Simulation summary

## SiGeN₂O (space group P2₁), (100) face, 4.8 Å thick
LDA results
electron affinity: 4.31 eV

## Ga₂AlAs₃ (space group P3m1), (11-20) face, 8.1 Å thick
SCAN results
electron affinity: 4.01 eV

## Mo2WSeS5, sheet
HSE06 results
remark: doubtful
electron affinity: 3.77 eV

## In₆Te₃Se₂S, free-standing 2D crystal
PBE results
remark: doubtful
electron affinity: 4.21 eV

## B3 titanium(IV) carbide, (110) face, 10.0 Å thick
PBE results
electron affinity: 3.33 eV

## cadmium monoxide (space group F-43m), (110) face, 3.6 Å thick
PBE results
electron affinity: 4.68 eV

## Ag2S (space group Cmcm), (100) surface, 6.9 Å film
PBE results
electron affinity: 3.87 eV
experimental value: Ag2S (P21/c): electron affinity = 3.66 eV

## Cs2SnI6 (space group Fm-3m), (111) surface, 13.3 Å film
PBEsol results
electron affinity: 5.37 eV